[LDA] CaTiCl6 (R-3): enthalpy of formation = -2.22 eV atom⁻¹
[N12] Ti2CoPt2CuAl2 (P-4m2, No. 115) (remark: not the ground state; doubtful: it includes the strain energy of another functional's geometry): enthalpy of formation = -0.72 eV atom⁻¹
[SevenNet-l3i5 (machine-learned potential)] niobium palladium nickel silicide NbPdNi2Si4 (Pm, No. 6): enthalpy of formation = -0.49 eV atom⁻¹
[GGA-PBEsol] indium aluminum selenide In2AlSe4 (I-4, No. 82): enthalpy of formation = -0.52 eV atom⁻¹
[r²SCAN] Ti6RhCu intermetallic (I4/mmm, No. 139): enthalpy of formation = -0.26 eV atom⁻¹
[MACE-MPA-0 (machine-learned potential)] magnesium lanthanum iridium germanide MgLaIrGe2 (C2, No. 5): enthalpy of formation = -0.67 eV atom⁻¹
[GGA-PBEsol] copper cadmium tin sulfide Cu4CdSnS6 (P2/m, No. 10): enthalpy of formation = -0.25 eV atom⁻¹
[r2SCAN+D3(BJ)] Ga4S2Se3Te (Pm, No. 6): enthalpy of formation = -0.55 eV atom⁻¹
[r²SCAN] FeCo4Sn intermetallic (C2/m, No. 12) (remark: doubtful: it includes the strain energy of another functional's geometry): enthalpy of formation = 0.13 eV atom⁻¹
[optB88-vdW] Cd3Be2Se4Te (R3m, No. 160) (remark: doubtful: it includes the strain energy of another functional's geometry): enthalpy of formation = -0.50 eV atom⁻¹
[RPA@r2SCAN] Pd5Pt intermetallic (P-62m, No. 189): enthalpy of formation = 0.01 eV atom⁻¹
[r²SCAN] BaPdPb3 intermetallic (I4mm, No. 107): enthalpy of formation = -0.58 eV atom⁻¹
[r²SCAN] TaNb2TiCo8 intermetallic (P3m1, No. 156) (remark: doubtful): enthalpy of formation = -0.13 eV atom⁻¹
[HSE] hafnium niobium nitride Hf3NbN (Pm-3m, No. 221) (remark: doubtful: it includes the strain energy of another functional's geometry): enthalpy of formation = -0.78 eV atom⁻¹
[TM] CsCl-type VRu (remark: doubtful: it includes the strain energy of another functional's geometry): enthalpy of formation = -0.24 eV atom⁻¹
[GGA-PBEsol] TaCoIr (Pmma): enthalpy of formation = -0.45 eV atom⁻¹
[GGA-PBEsol] BaSr4Y4 intermetallic (I4/mmm, No. 139): enthalpy of formation = 0.24 eV atom⁻¹
[MACE-MPA-0 (machine-learned potential)] CuAs2PtO6 (R3): enthalpy of formation = -0.91 eV atom⁻¹
[r2SCAN-L] TiSnS2Se2 (P-3m1, No. 164) (remark: doubtful: it includes the strain energy of another functional's geometry): enthalpy of formation = -0.86 eV atom⁻¹
[GGA-PBEsol] Pt5Ni (Cmmm): enthalpy of formation = -0.04 eV atom⁻¹
[MS2] cadmium platinum silicide CdPtSi (Pnma, No. 62) (remark: doubtful: it includes the strain energy of another functional's geometry): enthalpy of formation = -0.29 eV atom⁻¹
[HSE] LaIrSn2 intermetallic (Cmcm, No. 63) (remark: doubtful: it includes the strain energy of another functional's geometry): enthalpy of formation = -0.82 eV atom⁻¹
[BEEF-vdW] La4AuAg2In (R-3m): enthalpy of formation = -0.47 eV atom⁻¹
[r2SCAN+rVV10] BiPTe3 (R3m, No. 160) (remark: doubtful: it includes the strain energy of another functional's geometry): enthalpy of formation = 0.02 eV atom⁻¹
[WC] lead tin zinc telluride Pb2SnZnTe4 (Pm, No. 6) (remark: doubtful: it includes the strain energy of another functional's geometry): enthalpy of formation = -0.20 eV atom⁻¹
[HSE] TaMo2Si3C6 (P3m1) (remark: doubtful: it includes the strain energy of another functional's geometry): enthalpy of formation = 0.20 eV atom⁻¹
[GGA-PBEsol] Pb3HfTiMnO9 (P3m1): enthalpy of formation = -2.19 eV atom⁻¹
[PET-MAD-S 1.6 (machine-learned potential)] Y5NbZn6 (Immm): enthalpy of formation = -0.28 eV atom⁻¹
[HSE] Ti2MoSe2Te4 (P3m1, No. 156) (remark: doubtful: it includes the strain energy of another functional's geometry): enthalpy of formation = -0.72 eV atom⁻¹
[GGA-PBEsol] barium calcium iridium oxide Ba3CaIr2O8 (P-3m1, No. 164) (remark: doubtful): enthalpy of formation = -1.78 eV atom⁻¹
[HSE] Pb3AsClBr2 (P4/mmm): enthalpy of formation = -0.66 eV atom⁻¹
[GGA-PBEsol] strontium zirconium niobium oxide Sr2ZrNbO6 (Fm-3m, No. 225): enthalpy of formation = -3.11 eV atom⁻¹